Calculated properties

1. Sc3Zr [Pmmn]: HSE06 ΔEf -0.01 eV/atom
2. InLaO [P4/nmm], neutral interstitial H atom (H_i), 24 atoms per supercell, pure elements as reference: optPBE-vdW (remark: doubtful: it includes the strain energy of another functional's geometry) formation energy -0.06 eV
3. AlNb2Ta(110) [P4/mmm], d_slab = 11.9 Å: PBEsol γ_surf 2.34 J m⁻²
4. Sn4Cu3Au(10-10) [P-3m1], d_slab = 7.2 Å: r2SCAN vacuum work function 4.31 eV
5. Zn3Cd3S2Se4 [P3m1], neutral Cd on the Zn site (CdZn) (next to 3 S and 1 Se), 48 atoms per supercell, pure elements as reference: PET-OMat-S+D3(BJ) (machine-learned potential) formation energy 0.06 eV
6. InMnLa3S7 [P63]: HSE06 (remark: not the ground state) VRH shear modulus G 28.71 GPa, E_VRH 72.81 GPa, C11 97.42 GPa, C12 30.84 GPa, C13 37.94 GPa, C33 67.34 GPa
7. Ni2Ca2Ge [C2/c]: r2SCAN unit cell dimension a 9.120 angstrom, unit-cell edge length b 5.516 angstrom, length of lattice vector c 7.654 angstrom, mass per unit volume 4.756 g/cm3, average distance from each atom to its closest neighbor 2.595 angstrom, lattice angle β of the conventional cell 101.5 degrees
8. HgEu(110) [Pm-3m], d_slab = 8.1 Å: HISS (remark: doubtful: it includes the strain energy of another functional's geometry) γ_surf 0.58 J m⁻²
9. Ga3InN3As [Cm]: r2SCAN ΔEf -0.14 eV/atom
10. Li6AsSb [P-6m2], neutral Li vacancy (VLi) (next to 3 Sb), supercell of 24 atoms: r2SCAN (remark: doubtful) total magnetic moment per cell 0.110 Bohr magnetons, largest single-site spin moment (m_max) 0.014 Bohr magnetons
11. Hg2Cd3Se2Te3(010) [Cm], d_slab = 9.0 Å: HSEsol calculated energy gap 1.69 eV
12. CoPSe [P213], neutral Co-on-Se antisite, 48-atom cell: r2SCAN (remark: doubtful) total magnetic moment per cell 1 Bohr magnetons, largest single-site spin moment (m_max) 1.763 Bohr magnetons
13. GaPtNb6 [I4/mmm]: PBEsol C33 272.5 GPa, C44 48.41 GPa, Hill-averaged Poisson ratio 0.391, aggregate compressional wave velocity VP 5.013 km s⁻¹, polycrystalline shear wave velocity 2.120 km s⁻¹, elastic-constant Debye temperature TD 278.4 K
14. Ga4Ag6Ca [P-6m2]: PBEsol ΔEf -0.17 eV/atom
15. Sn6ScLa [P4/mmm], neutral Sc on the Sn site (ScSn) (next to 4 Sc and 8 Sn), 32 atoms per supercell, pure elements as reference: PBEsol (remark: doubtful) formation energy -1.19 eV
16. Sn6GeSi5 [Pm], neutral Sn vacancy (VSn) (site 2 of 6), supercell of 24 atoms: r2SCAN average outward breathing displacement of the defect's nearest neighbours -0.662 angstrom, largest displacement of a host atom 2.315 angstrom
17. α-tungsten carbide: BEEF-vdW D(E) averaged from about 0.4 eV below to about 0.4 eV above EF 0.162 states/eV per atom
18. α-uranium trioxide(10-10) [P-3m1], d_slab = 13.0 Å: r2SCAN conduction band minimum below the vacuum level 5.74 eV
19. Mg2SeI2 [R-3m]: HSE06+D3 mean atomic volume 28.5 Å³ per atom
20. V4Co3CaO12 [Im-3]: HSE06 (remark: doubtful: the run may have ended in a false, metastable or unconverged electronic or spin state) largest single-site spin moment (m_max) 1.102 Bohr magnetons
21. CuAgSrGe2 [I-4m2]: AM05 D(E) averaged from about 0.4 eV below to about 0.4 eV above EF 0.336 states/eV per atom
22. PdCs2H4 [P42/mnm], neutral native H interstitial (H_i), supercell of 28 atoms: LAK total magnetic moment per cell 1 Bohr magnetons, largest single-site spin moment (m_max) 0.336 Bohr magnetons
23. Sn4AuNi [P4/mmm], neutral interstitial C atom (C_i), supercell of 24 atoms: r2SCAN D(E) averaged from about 0.4 eV below to about 0.4 eV above EF 0.421 states/eV per atom
24. AuPdRhZr [Pmmm], neutral Au on the Pd site (AuPd), supercell of 32 atoms: HSE12s (remark: doubtful: the average over energy may be far from the value at the Fermi level itself, and can even change the other way) D(E) averaged from about 0.4 eV below to about 0.4 eV above EF 0.426 states/eV per atom